{"formula": "one Br atom on free-standing graphene with a single C vacancy whose 3 rim atoms are replaced by N", "xc": "transition-state theory on RPBE-D3(0) on r²SCAN+rVV10 geometries", "remark": "not checked against measurements; bonds of the sheet break open; the atom probably desorbs more easily than it passes; rough, by a factor of ten or more; no tunnelling", "log10 of the rate of crossing the barrier through the sheet in s⁻¹ (from where it lands, 25 °C)": -94.3, "log10 of the rate of crossing the barrier through the sheet in s⁻¹ (from where it lands, 400 °C)": -35.4}